Computed values

With r²SCAN, we obtain for the neutral point defect V$_{\mathrm{P}}$ in B$_{2}$NP (R3m, #160) (pure-element reservoirs, 28-atom supercell) a ΔE$_{f}$ of 2.67 eV.

Calculations on a neutral In-on-Ga antisite (site 1 of 2) in In2GaAlN4 (Cm) (32-atom cell, from the pure elements) with PET-OMat-S (machine-learned potential) yield a ΔE$_{f}$ of 0.89 eV.

Calculations on the neutral point defect V$_{\mathrm{Au}}$ (next to 7 In and 1 Sb) in Au$_{2}$In$_{3}$Sb (gold indium antimonide) (R3m, #160) (+2% biaxial strain in the (0001) plane of the ordered structure, 24-atom supercell, referenced to the pure elements) with PBE+D3(BJ) (remark: doubtful: it includes the strain energy of another functional's geometry) yield a ΔE$_{f}$ of 0.89 eV.

Calculations on the neutral point defect V$_{\mathrm{Ta}}$ in TaCu intermetallic (R$\bar{3}$m, #166) (32-atom supercell, Cu-rich conditions) with GGA-PBE yield a ΔE$_{f}$ of 2.23 eV.

Calculations on the neutral point defect V$_{\mathrm{Ti}}$ (site 1 of 3) in ZrTiN$_{2}$ (zirconium titanium nitride) (Amm2, #38) (pure-element reservoirs, 24-atom supercell) with GGA-PBE yield a ΔE$_{f}$ of 2.54 eV.

Calculations on the neutral point defect In$_{\mathrm{Se}}$ in β-indium(II) selenide (32-atom supercell, Se-rich conditions) with MACE-MPA-0+D3(BJ) (machine-learned potential) yield a ΔE$_{f}$ of 3.15 eV.

With rev-vdW-DF2, we obtain for a neutral Te vacancy (site 1 of 7) in Mo4SeTe7 (P3m1) (36-atom cell, from the pure elements) a ΔE$_{f}$ of 2.69 eV.

Calculations on the neutral point defect Mo$_{\mathrm{S}}$ (site 2 of 10) in W$_{4}$MoS$_{10}$ (tungsten molybdenum sulfide) (Cm, #8) (pure-element reservoirs, 30-atom supercell) with LDA (remark: doubtful: it includes the strain energy of another functional's geometry) yield a ΔE$_{f}$ of 5.99 eV.

Calculations on a neutral Zr vacancy (site 2 of 3) in Zr6AlSiC4 (P-6m2) (36-atom cell, from the pure elements) with GGA-PBE (remark: doubtful: it includes the strain energy of another functional's geometry) yield a ΔE$_{f}$ of 5.19 eV.

Calculations on the neutral point defect V$_{\mathrm{Hf}}$ in HfTiO$_{4}$ (hafnium titanate) (Pmc2$_{1}$, #26) (pure-element reservoirs, 24-atom supercell) with SCAN (remark: doubtful: it includes the strain energy of another functional's geometry) yield a ΔE$_{f}$ of 16.60 eV.

Calculations on the neutral point defect V$_{\mathrm{Ge}}$ in GeSi$_{3}$ (Pmn2$_{1}$, #31) (biaxially strained by +1.5% in the (001) plane, supercell of 32 atoms, silicon-rich) with AM05 (remark: doubtful: it includes the strain energy of another functional's geometry) yield a ΔE$_{f}$ of 3.94 eV.

With PET-OMAD-S (machine-learned potential), we obtain for a neutral Pt-on-Si antisite (next to 7 Pd and 2 Pt) in PtPd5Si3 (Amm2) (36-atom cell, from the pure elements) a ΔE$_{f}$ of 3.68 eV.

Calculations on the neutral point defect V$_{\mathrm{Sr}}$ in LiSrTiH$_{6}$ (lithium strontium titanium hydride) (F$\bar{4}$3m, #216) (pure-element reservoirs, 36-atom supercell) with revPBE (remark: doubtful: it includes the strain energy of another functional's geometry) yield a ΔE$_{f}$ of 0.54 eV.

Calculations on the neutral point defect V$_{\mathrm{Zr}}$ (site 2 of 2) in a sheet of Zr$_{3}$S$_{4}$Se$_{2}$ (pure-element reservoirs, 27-atom supercell) with MACE-MPA-0 (machine-learned potential) yield a ΔE$_{f}$ of 7.65 eV.

With PET-OMat-S (machine-learned potential), we obtain for the neutral point defect Ge$_{\mathrm{Si}}$ (site 1 of 2) in GeSi$_{2}$N$_{4}$ (P2$_{1}$/m, #11) (pure-element reservoirs, 28-atom supercell) a ΔE$_{f}$ of 2.56 eV.

With PBE+D3, we obtain for the neutral point defect Cu$_{\mathrm{i}}$ in SiC (carborundum) (P6$_{3}$mc, #186) (biaxially strained by +3.6% in the (0001) plane, supercell of 32 atoms, silicon-rich) (remark: doubtful: it includes the strain energy of another functional's geometry) a ΔE$_{f}$ of 5.04 eV.

Calculations on the neutral point defect V$_{\mathrm{Al}}$ in fluorite-type Al$_{2}$Cu (24-atom supercell, Al-rich conditions) with vdW-DF-C09 (remark: doubtful: it includes the strain energy of another functional's geometry) yield a ΔE$_{f}$ of 2.20 eV.

With GGA-PBEsol, we obtain for a neutral Sb-on-Al antisite in InAlNSb (P3m1) (36-atom cell, from the pure elements) (remark: doubtful) a ΔE$_{f}$ of 2.03 eV.

Calculations on the neutral point defect S$_{\mathrm{Co}}$ in spinel ZnCo$_{2}$S$_{4}$ (pure-element reservoirs, 28-atom supercell) with GGA-PBEsol (remark: doubtful: it includes the strain energy of another functional's geometry) yield a ΔE$_{f}$ of 2.71 eV.

Calculations on the neutral point defect V$_{\mathrm{Zr}}$ in PbZr$_{3}$O$_{4}$F$_{6}$ (Fm$\bar{3}$m, #225) (pure-element reservoirs, 28-atom supercell) with GGA-PBEsol (remark: doubtful) yield a ΔE$_{f}$ of 16.95 eV.

Calculations on the neutral point defect V$_{\mathrm{Se}}$ (site 2 of 2) in Pb$_{4}$SSe$_{2}$Te (Pmm2, #25) (pure-element reservoirs, 32-atom supercell) with optB88-vdW yield a ΔE$_{f}$ of 2.26 eV.

Calculations on the neutral point defect V$_{\mathrm{Sn}}$ in antiperovskite Ca$_{3}$SnO (pure-element reservoirs, 35-atom supercell) with GGA-PBE (remark: doubtful: it includes the strain energy of another functional's geometry) yield a ΔE$_{f}$ of 4.01 eV.

Calculations on the neutral point defect Ge$_{\mathrm{Sn}}$ (next to 3 Ge and 1 Sn) in SnGe$_{3}$ (tin germanide) (P1, #1) (24-atom supercell, Sn-rich conditions) with r²SCAN yield a ΔE$_{f}$ of -0.25 eV.

With LDA, we obtain for a neutral Sb-on-As antisite (next to 3 In and 3 Sb) in SbIn2As3 (P-6m2) (24-atom cell, from the pure elements) a ΔE$_{f}$ of 0.15 eV.